HSE gives Y6PO12 in R-3 a calculated band gap of 0.00 eV.

vdW-DF-C09 gives CoPdAgIn in Pmmm, #47 (+4.5% [001]/[010] shear strain) (remark: doubtful: it relaxed to a cell whose proportions differ from the given one's by over 8%) a magnetic moment of 0.25 μB per atom.

LDA gives Pb$_7$S$_2$SeTe$_4$ in R3m, #160 (remark: doubtful: the gap is so narrow that the bands may be inverted) an electron effective mass of 0.11 electron masses.

HISS predicts that InAl4P4As in R3m has a calculated smallest direct gap of 3.228 eV.

LDA+SOC gives elpasolite Rb$_2$NaInF$_6$ a volume of 15.1 Å³ per atom.

HSE predicts that HfZr5N2 in C2 has a volume of 18.0 Å³ per atom.

r²SCAN predicts that Mg$_2$ZnO$_3$ in P-6m2, #187 (-1% isotropic strain within the (0001) plane) has a calculated smallest direct gap of 2.977 eV.

r²SCAN predicts that BeHF in I212121 (remark: doubtful: two programs disagree under PBEsol) has a lattice constant a of 4.058 Å.

r²SCAN predicts that stishovite (silicon dioxide) has a bulk modulus of 312 GPa. Measurements on SiO2 (P42/mnm) find a bulk modulus of 306 GPa (stishovite, adiabatic).

GGA-PBEsol gives HfSnO$_4$ in Cmmm, #65 (remark: without LO-TO splitting) a highest zone-center phonon of 762 cm⁻¹.

GGA-PBEsol predicts that Ba2Pb2As2O in I4/mmm has a lowest optical phonon at the zone centre (negative if imaginary) of -42.83 cm⁻¹.

r²SCAN gives GaAl3N4 in P3m1 (+2.4% uniaxial strain along [0001]) a volume of 10.8 Å³ per atom.

HISS predicts that CrFeCoPb in F-43m, #216 (at the lattice parameters of CrFeCoGe) has a magnetic moment of 1.75 μB per atom.

GGA-PBEsol predicts that Mg$_6$S$_2$Te$_3$Se in Cm, #8 has a lowest optical phonon at the zone centre (negative if imaginary) of 33.06 cm⁻¹, a mean electronic relative permittivity of 5.136 and a long-wavelength refractive index (mean over directions) of 2.266.

EAM (force field) gives TaPt in P4/nmm (remark: doubtful: it relaxed to a cell whose proportions differ from the given one's by over 8%) an elastic constant C44 of 78.21 GPa and a Poisson's ratio (Hill average) of 0.392.

MACE-MPA-0 (machine-learned potential) gives SmIr2Si2 in I4/mmm a formation energy of -1.08 eV per atom.